crystal	case	functional	enthalpy with the P6/mmm phase taken as zero [meV/atom]
beta-titanium	at 2 GPa	GFN1-xTB (tight binding)	-22.96